DFT results

When a substrate-free layer, 1.04 nm thick, parallel to the (0001) plane of Pt2Al3 intermetallic in P-3m1, no. 164 (10 atomic planes, both surfaces ending in Al 0.97 Å above the adjacent Pt plane as cut) is calculated with r2SCAN (remark: this method missed its lab check on elements' work functions), the work function is 4.27 eV. We ran r2SCAN ΔSCF on HSE06 geometries on an O atom (bonded to 2 Si at 1.61 to 1.65 Å with an angle of 125°; 2.4 Å from the defect's centre; 3.6 Å into the amorphous SiO2 from the interface) at interstitial H (charge -1; 2.0 Å into the amorphous SiO2 from the interface) in a stack of SiO2 on the (001) surface of Si0.5Ge0.5 constrained in plane to the silicon lattice (remark: atoms' shifts narrowly missed their lab check; one small model of the interface; the alloy is an ordered stand-in) and found that its core-level O 1s binding-energy shift (relative to the same atom without the defect) is -0.61 eV. We ran PBEsol on a single In adatom at a close-packed step of Ag(100) and found that its energy at the step's foot relative to the terrace is -0.312 eV. When the reaction SiH3N(CH3)2* → SiH2N(CH3)2* + H* on Ni/Si-terminated NiSi(111) precovered with 1.9 (Cp) per nm² (1.54 nm² cell) is calculated with harmonic transition-state theory on r2SCAN+rVV10//rev-vdW-DF2 (remark: the same calculation in rev-vdW-DF2 missed its lab check on clean surfaces' barriers; the saddle has no imaginary mode on a rigid slab; any barrier to entering the layer is left out; the saddle is mainly another motion than the bond's breaking; may be too fast, as any rise to the separated fragments isn't counted), the log10 of the reaction probability per collision from the gas (300 °C, if the layer doesn't block it) is -0.2.